Calculated properties

Zn7Hg7GdLiSe8S8 (space group Cm), (11-2) slab by r²SCAN+rVV10 => surface energy 0.50 J/m²